Calculated properties

Formula	Space group	System	Theory	Remark	Result	lab value
orthorhombic Co1 Ge1 Lu1	Pnma	-	r2SCAN meta-GGA	-	ΔHf -0.64 eV/atom	-
orthorhombic Al1 Co6 Fe5	Immm	-	r2SCAN meta-GGA	-	bulk elastic modulus 201 GPa	-
tetragonal O4 Pt1 Sn1	I41md	-	Boltzmann equation in r2SCAN	-	fractional contribution of intermode tunnelling to κph at T = 300 K from the phonon Boltzmann equation in r2SCAN 2.37 %; κph anisotropy (most conductive over least conductive direction) at T = 300 K in r2SCAN 1.48; lowest directional κL at 300 K (r2SCAN) 16.86 W/(m·K); mean relative phonon linewidth at 300 K (r2SCAN) 0.8 %; average lattice thermal conductivity at 300 K from the Boltzmann transport equation with r2SCAN 19.54 W/(m·K)	-
HgIn6Te4	P-1	-	r2SCAN+rVV10	-	bulk elastic modulus 36 GPa	-
rhombohedral silicon ditelluride	R-3m	-	optB86b-vdW	-	ΔHf 0.06 eV/atom	-
triclinic La2 Mg1 O12 Sr2 Ti3	P1	-	r2SCAN+rVV10	-	average volume per atom 12.0 Å³ per atom	-
BiPdSe	P213	-	DFT (PBEsol)	-	computed Eg 0.00 eV	band gap = 0 eV (a metal, no gap)
La3NiCl3	I4132	-	r2SCAN+rVV10	-	ΔHf -1.75 eV/atom	-
MgMo3S4	P-1	-	r2SCAN meta-GGA	-	phononic thermal conductivity κph parallel to the crystallographic a axis at 300 K from the BTE at the r2SCAN level 1.95 W/(m·K); b-axis lattice thermal conductivity at 300 K from the Boltzmann transport equation with r2SCAN 2.07 W/(m·K); lattice thermal conductivity along the c axis at 300 K (BTE, r2SCAN) 2.53 W/(m·K); Λ at κ_cum/κL = 0.5 (r2SCAN phonon BTE, 300 K) 27.2 nm; average LTC at 300 K excluding isotope scattering, from r2SCAN Boltzmann transport calculations 2.17 W/(m·K); four-phonon scattering rate of heat-carrying phonons normalized to their total rate at 300 K (Boltzmann equation, r2SCAN functional) 21.1 %	-
cubic Ag1 Cu1 Zn2	Fm-3m	-	r2SCAN meta-GGA	-	bulk elastic modulus 120 GPa	-
rhombohedral Cd1 Mg4 S5	R3m	-	r2SCAN+rVV10	-	average volume per atom 23.0 Å³ per atom	-
Sr2ThO4	Pbam	-	r2SCAN meta-GGA	-	computed Eg 3.94 eV	-
monoclinic Cu2GeS3	Cc	-	HSE06 hybrid DFT	-	phonon thermal conductivity in the direction of highest conductivity at 300 K from HSE06 Boltzmann transport calculations 4.45 W/(m·K)	-
trigonal Cd1 Te5 Zn4	P3m1	-	HSE06 hybrid DFT	-	phonon thermal conductivity in the direction of highest conductivity at 300 K from HSE06 Boltzmann transport calculations 7.67 W/(m·K)	-
rhombohedral As1 In1 Se1 Zn1	R3m	-	r2SCAN meta-GGA	-	phononic thermal conductivity κph parallel to the crystallographic a axis at 300 K from the BTE at the r2SCAN level 8.97 W/(m·K); b-axis lattice thermal conductivity at 300 K from the Boltzmann transport equation with r2SCAN 8.97 W/(m·K); lattice thermal conductivity along the c axis at 300 K (BTE, r2SCAN) 9.19 W/(m·K); Λ at κ_cum/κL = 0.5 (r2SCAN phonon BTE, 300 K) 100.6 nm; average LTC at 300 K excluding isotope scattering, from r2SCAN Boltzmann transport calculations 9.15 W/(m·K); four-phonon scattering rate of heat-carrying phonons normalized to their total rate at 300 K (Boltzmann equation, r2SCAN functional) 14.2 %	-
scheelite-type silver(I) perrhenate	-	-	Meep, on r2SCAN+rVV10 with the gap of HSE06	-	flat-lens zone efficiency at λ = 532 nm 48.1 %	-
Ni2GeO4	Fd-3m	temperature: 300	HSE06 hybrid DFT	-	four-phonon scattering rate normalized to the total rate for heat-carrying phonons at 300 K (BTE at the HSE06 level) 3.4 %; phonon MFP at 50% of cumulative κL at 300 K from the HSE06 Boltzmann transport equation 188.6 nm	-
monoclinic Nb3 O9 Y1(1 0 2) slab	P21/m	-	r2SCAN meta-GGA	-	surface energy 0.99 J m⁻²	-
orthorhombic Al1 N2 Zr4	Cmcm	-	r2SCAN meta-GGA	-	ħω_p (r²SCAN) 3.27 eV; r2SCAN square-wire resistivity ρ (w = 8 nm, T = 300 K) 29.7 uOhm cm; phonon-limited resistivity at 77 K from the Ziman formula (r2SCAN) 4.49 uOhm cm; r2SCAN Drude scattering time τ at 300 K 11.1 fs; temperature coefficient of the phonon-limited resistivity at 300 K in r2SCAN 0.408 % per K; resistivity anisotropy ρ_max/ρ_min 3.86	-
rhombohedral tribarium diarsenate	R-3m	-	r2SCAN's bands fitted to HSE06's (with spin-orbit coupling)	-	E_CBM − E_VBM of the bands used (HSE06+SOC) 6.31 eV	-
Sc2SiTe	R-3m	temperature: 300, mass of: Te, mass: 45.0	Boltzmann equation in r2SCAN, with Te's mass set to 45	-	average frequency-normalised phonon broadening at 300 K from Boltzmann transport in r2SCAN with a modified mass for one element 0.60 %; wave-like tunneling fraction of the lattice thermal conductivity at 300 K from the Boltzmann transport equation in r2SCAN with the mass of one element altered 1.00 %; four-phonon contribution to the total scattering rate of heat-carrying phonons at 300 K with one element's mass modified (BTE, r2SCAN) 13.0 %; mean free path above which phonons carry half of the heat at 300 K (Boltzmann transport equation, r²SCAN, altered mass for one element) 33.4 nm	-
monoclinic Hg1 Mg3 O4	Cm	-	HSE06 hybrid DFT	-	computed Eg (direct) 2.21 eV; density 5.34 g/cm³; signed distance to the hull of all other phases (positive above) 145 meV/atom	-
Li4MnSn2Se7	Cc	-	r2SCAN with the gap of HSE06, with independent particles	-	film k at 365 nm 0.44; film RI at 365 nm 2.68	-
orthorhombic Bi1 In2 Se3	Immm	-	r2SCAN+rVV10	-	bulk elastic modulus 52 GPa	-
tetragonal Al7 Sr2 Zn1	P-4m2	-	r2SCAN meta-GGA	-	line resistivity at 8 nm linewidth and 300 K (square cross-section, r2SCAN with any spin-orbit coupling correction) 34.3 uOhm cm; r2SCAN Drude scattering time τ of electrons at 300 K, including any SOC correction 15.3 fs; ρph(77 K) from Ziman's formula (r2SCAN, with any SOC correction) 2.82 uOhm cm; ħω_p (r2SCAN, incl. any SOC correction) 4.17 eV; temperature coefficient of the phonon-limited resistivity at 300 K (r2SCAN, with any spin-orbit correction) 0.370 % per K; ratio of worst-direction to best-direction resistivity in r2SCAN, after any SOC correction 6.59	-
tetragonal Ag1 Ge1 In1 S4(2 1 1) slab	I-4	-	r2SCAN+rVV10	may be polar	surface energy 0.54 J m⁻²	-
hexagonal Ge3 O8 Sr2	P63mc	-	r2SCAN meta-GGA	-	bulk elastic modulus 122 GPa	-
tetragonal Cs1 Mg4 P3	P4/mmm	-	HSE06 hybrid DFT	-	ΔHf -0.76 eV/atom	-
monoclinic Ba2 Li2 S5 Th1	C2/m	-	HSE06 hybrid DFT	-	computed Eg 2.67 eV	-
monoclinic Ca1 Cu1 Ge2 O6	C2/c	-	r2SCAN+U with independent particles and r2SCAN+U's gap, at 589 nm	-	double refraction at 589 nm (if that is longer than the direct-gap wavelength) 0.097; sub-direct-gap refractive index n(589 nm) 2.02	-
Ba2Tm2Zn8O13	Cm	-	HSE06 hybrid DFT	-	ΔHf -2.13 eV/atom	-
monoclinic Bi1 Ca1 La1 O6 Sr1	Pc	-	HSE06 hybrid DFT	-	computed Eg 4.00 eV	-